Computed values

- NbTi2O6 (space group #162): PBEsol+SOC magnetic moment 0.1 μB/atom
- Co3IrNi2 (space group #10): GGA-PBEsol magnetic moment 1.1 μB/atom